Simulation summary

compound, symmetry, case, theory, remark, result
MgZn7Se8, F-43m, "Bi on Se's site, an ordered alloy, on the 16e site with 4 Zn neighbours at a mean 2.47 Å", r2SCAN with HSE06 band edges, such peaks were too low in GaN; this method missed its lab check on levels, PL band maximum ħω_max for radiative capture of a VBM hole in charge state -1 1.02 eV
cubic La2O3, -, chlorine at an interstitial site (Cl_i), r2SCAN with HSE06 band edges, a lower state may be missing; the guest may have taken a host atom's site; such peaks were too low in GaN, peak emission energy E_em for electron capture at charge 0 (if radiative) 2.69 eV
Zn2SnO4, P4122, interstitial F, r2SCAN with HSE06 band edges, a lower state may be missing; such peaks were too low in GaN, peak emission energy E_em for electron capture at charge 0 (if radiative) 1.43 eV
trigonal YOF, -, substitutional iridium on the yttrium site (Ir_Y), r2SCAN with HSE06 band edges, such peaks were too low in GaN, peak emission energy E_em for electron capture at charge 0 (if radiative) 2.33 eV
2H-MoTe2, -, substitutional iridium on the molybdenum site (Ir_Mo), r2SCAN+rVV10 with HSE06 band edges, such peaks were too low in GaN, peak emission energy E_em for electron capture at charge +1 (if radiative) 0.54 eV
InAl3P4, P-43m, "interstitial Fe, an ordered alloy", r2SCAN with HSE06 band edges, a lower state may be missing; such peaks were too low in GaN, peak emission energy E_em for electron capture at charge +2 (if radiative) 1.50 eV
α-AlF3, R-3c, interstitial Ag, r2SCAN with HSE06 band edges, a lower state may be missing; the guest may have taken a host atom's site; such peaks were too low in GaN, PL band maximum ħω_max for radiative capture of a VBM hole in charge state -1 5.89 eV
ordered In0.5Al0.5P, "P-4m2, No. 115", substitutional tantalum on the aluminum site (Ta_Al), r2SCAN with HSE06 band edges, such peaks were too low in GaN, PL band maximum ħω_max for radiative capture of a VBM hole in charge state 0 1.00 eV
zinc blende ZnS, -, substitutional hafnium on the zinc site (Hf_Zn), r2SCAN with HSE06 band edges, such peaks were too low in GaN, PL band maximum ħω_max for radiative capture of a VBM hole in charge state +1 1.84 eV
rhombohedral LaAlO3, R-3c, Pd on La's site, r2SCAN with HSE06 band edges, such peaks were too low in GaN, peak emission energy E_em for electron capture at charge -1 (if radiative) 1.49 eV
Al4Sb3As, P-43m, "I on Sb's site, an ordered alloy", r2SCAN+rVV10 with HSE06 band edges, a charge may not be stable; such peaks were too low in GaN, PL band maximum ħω_max for radiative capture of a VBM hole in charge state +1 0.61 eV
cubic CdS, "F-43m, No. 216", substitutional platinum on the cadmium site (Pt_Cd), r2SCAN with HSE06 band edges, such peaks were too low in GaN, peak emission energy E_em for electron capture at charge +1 (if radiative) 0.94 eV